Calculated properties

am-InGaZnO₄, Ga atom (bonded to 4 O; 3.67 Å from the defect) at an O vacancy (charge 0; the missing O was bonded to 1 Ga and 3 Zn; nearest metals Zn at 1.7 Å, Zn at 1.8 Å, Ga at 1.8 Å, Zn at 2.6 Å and In at 3.4 Å) by LAK on r2SCAN geometries (remark: such values missed their lab check; a learned potential made the glass) => quadrupole coupling C_Q of ⁷¹Ga 11.5 MHz
amorphous Ga2O3, Ga atom (bonded to 4 O; to 5 O without the defect; 2.28 Å from the defect) at an O vacancy holding one H (charge +1; as H on metal; the missing O was bonded to 3 Ga; nearest metals Ga at 1.8 Å, Ga at 2.0 Å, Ga at 2.3 Å, Ga at 3.1 Å and Ga at 3.2 Å) by r²SCAN (remark: such values missed their lab check; a learned potential made the glass) => quadrupole coupling C_Q of ⁷¹Ga 28.5 MHz, field-gradient asymmetry η 0.38
amorphous 1:2:1 indium-gallium-zinc oxide, Ga atom (bonded to 4 O; 3.31 Å from the defect) at interstitial H (charge -1; as H on metal; nearest metals Ga at 1.5 Å, Ga at 2.7 Å, In at 2.8 Å, Ga at 3.0 Å and Ga at 3.0 Å) by HSE06 on r2SCAN geometries (remark: such values missed their lab check; a learned potential made the glass; usually not the lowest form at this charge; includes a lasting rearrangement of the glass) => quadrupole coupling C_Q of ⁷¹Ga 19.0 MHz